At the r²SCAN level, an O atom (neighbours Ga at 1.98 Å (which has 5 O), In at 2.08 Å (4 O), In at 2.16 Å (6 O), In at 2.32 Å (7 O); 4.0 Å from the defect) at an O vacancy (charge +2; the missing O was bonded to 1 In, 2 Ga and 1 Zn; nearest metals Ga at 2.2 Å, Ga at 2.2 Å, In at 2.3 Å, Zn at 2.7 Å and In at 3.3 Å) in amorphous InGaZnO4 (remark: not checked against measurements; a learned potential made the glass; without the cell's charged background, about 0.2 eV higher per unit of positive charge; with the core hole its sign may differ) shows an initial-state contribution to the O 1s binding energy shift from the average over O atoms in the defect-free film of -0.02 eV and a defect-induced initial-state shift in the O 1s binding energy of the same atom of 0.55 eV.